SnPbSi$_4$CGe$_5$ [R3, no. 146] by r2SCAN (remark: doubtful: the cell and its end members may not have kept one structure) -> mixing energy relative to Sn$_2$Si$_4$CGe$_5$ and Pb$_2$Si$_4$CGe$_5$ in the R3 structure 10.98 meV atom⁻¹